## La2Ge2Te [R-3m]
HSE06 results
electronic density of states near the Fermi level (within about 0.2 eV): 0.293 states/eV per atom

## ZnAg [R-3m]
r2SCAN results
electronic density of states near the Fermi level (within about 0.2 eV): 0.266 states/eV per atom
average Fermi velocity: 12.71 10⁵ m/s
Drude ħω_p (rms average over x, y and z): 9.087 eV
ħω_p,ab: 8.871 eV
ωp ∥ c: 9.505 eV
orientation-averaged ρλ product: 8.509 10⁻¹⁶ Ω m²

## BaMg4GeSi2 [P4/mmm]
HSE06 results
electronic density of states near the Fermi level (within about 0.2 eV): 0.088 states/eV per atom

## TaRh [P4/mmm], on the lattice of VRh
r2SCAN results
electronic density of states near the Fermi level (within about 0.2 eV): 0.590 states/eV per atom
average Fermi velocity: 7.691 10⁵ m/s

## Ir2CuZn [P4mm], +0.75% uniaxial strain along [100]
r²SCAN+rVV10 results
electronic density of states near the Fermi level (within about 0.2 eV): 0.709 states/eV per atom
average Fermi velocity: 3.728 10⁵ m/s
strain energy Es: 0.685 meV atom⁻¹
uniaxial stress (tension positive): 2.005 GPa

## Sc2HfMn [P4/mmm]
HSE06 results
electronic density of states near the Fermi level (within about 0.2 eV): 0.844 states/eV per atom
spin polarization around the Fermi energy: -16.61 %
largest atomic spin magnetic moment: 4.582 μ_B

## ScCu4Cd [F-43m], on the lattice of ScCu4In
LDA results
electronic density of states near the Fermi level (within about 0.2 eV): 0.499 states/eV per atom

## Ta2PdAuAl2 [C2/m]
PBEsol results
electronic density of states near the Fermi level (within about 0.2 eV): 0.579 states/eV per atom
polycrystalline shear modulus in the Voigt-Reuss-Hill approximation: 106.1 GPa
VRH-averaged elastic modulus E: 269.6 GPa
Voigt-Reuss-Hill Poisson ratio ν_VRH: 0.271
longitudinal wave velocity of the polycrystalline aggregate: 5.150 km s⁻¹
vt (polycrystal): 2.888 km s⁻¹

## CrB-type HfAl [Cmcm]
r²SCAN-L results
electronic density of states near the Fermi level (within about 0.2 eV): 0.548 states/eV per atom
average Fermi velocity: 4.934 10⁵ m/s

## Ga2Se2Te [R3m]
optB88-vdW results
electronic density of states near the Fermi level (within about 0.2 eV): 0.331 states/eV per atom

## V2Rh3 [Immm], at 4 GPa
r2SCAN results
electronic density of states near the Fermi level (within about 0.2 eV): 0.953 states/eV per atom

## HfVSi [P4/nmm]
OFR2 results
electronic density of states near the Fermi level (within about 0.2 eV): 0.439 states/eV per atom

## Ca2AgSi [Fm-3m]
r²SCAN+SOC results
electronic density of states near the Fermi level (within about 0.2 eV): 0.397 states/eV per atom
average Fermi velocity: 5.485 10⁵ m/s

## Ta3PtN [Pmmm]
PBEsol results
electronic density of states near the Fermi level (within about 0.2 eV): 0.648 states/eV per atom

## ZnGa3 [P-6m2], on the lattice of ZnAl3
r2SCAN results
electronic density of states near the Fermi level (within about 0.2 eV): 0.319 states/eV per atom
average Fermi velocity: 13.07 10⁵ m/s
Drude ħω_p (rms average over x, y and z): 12.73 eV
ħω_p,ab: 13.23 eV
ωp ∥ c: 11.68 eV
orientation-averaged ρλ product: 5.403 10⁻¹⁶ Ω m²

## BaAgInGa2 [Imm2]
vdW-DF-cx results
electronic density of states near the Fermi level (within about 0.2 eV): 0.387 states/eV per atom

## Ni5SiP [P4/mmm]
HSEsol results
electronic density of states near the Fermi level (within about 0.2 eV): 0.396 states/eV per atom

## Ta6GaSb [Pm-3]
HSE06 results
electronic density of states near the Fermi level (within about 0.2 eV): 0.882 states/eV per atom

## ZrCuSn [P63mc]
LDA results
electronic density of states near the Fermi level (within about 0.2 eV): 0.402 states/eV per atom

## Mg2B [P-3m1]
LDA results
electronic density of states near the Fermi level (within about 0.2 eV): 0.263 states/eV per atom

## Ti2RuAgAl2 [P-6m2]
PBEsol+SOC results
electronic density of states near the Fermi level (within about 0.2 eV): 0.605 states/eV per atom

## SnGeSc2S5 [R3m]
optB88-vdW results
electronic density of states near the Fermi level (within about 0.2 eV): 0.190 states/eV per atom

## Hf2Au3 [P4/nmm]
LDA (VWN) results
electronic density of states near the Fermi level (within about 0.2 eV): 0.366 states/eV per atom

## TaVN [P-3m1], on the lattice of TaNbN
HSE06 results
electronic density of states near the Fermi level (within about 0.2 eV): 0.468 states/eV per atom